Computed values

Calculations on a coherently strained Ru film on a MoS$_2$ monolayer with r2SCAN+rVV10 yield a misfit strain ε$_m$ of the film, referenced to its own hcp (0001) (tensile positive) of 17.6 %.
With PBE0-D3(BJ)//ωB97X-D3(BJ), we obtain for the reactant complex of the gas-phase oxidative addition Ir(EtCp) + SiH2Cl2 → IrH(SiHCl2)(EtCp) (spin multiplicity 3) (remark: not checked against measurements; strong spin-orbit coupling is left out) a 298 K enthalpy referenced to the isolated reactants of -120.1 kJ/mol.
With r2SCAN+rVV10//rev-vdW-DF2, we obtain for the dissociation of adsorbed CH$_3$OH into adsorbed CH$_2$OH and H on Ru(10-11) (remark: the same calculation in rev-vdW-DF2 missed its lab check) an energy barrier for the surface reaction from the adsorbed initial state of 0.51 eV and an E$_{TS}$ relative to the gas-phase reactant of -0.46 eV.
With r2SCAN on rescaled RPBE geometries, we obtain for vacancy-trapped nitrogen in Co (P6$_3$/mmc) (ferromagnetic state, N–Co coordination number 5, including the cost of creating the vacancy, N from gaseous N$_2$) (remark: not checked against measurements; this functional tends to overestimate metals' moments) a solution energy E$_{sol}$ excluding zero-point energy of 2.04 eV and a ZPE-corrected solution energy (ZPE from RPBE) of 2.06 eV.